Simulation summary

When the (100) surface plane of tetragonal AlZn₂Mg₂ (P4/mbm, No. 127) (t_film = 6.6 Å) is calculated with LDA (remark: doubtful: it includes the strain energy of another functional's geometry), the surface energy per unit area is 1.11 J/m².

When the (110) surface plane of orthorhombic Sn₄RhLa₂ (Amm2, No. 38) (t_film = 8.1 Å) is calculated with BEEF-vdW (remark: doubtful: it includes the strain energy of another functional's geometry), the surface energy per unit area is 0.90 J/m².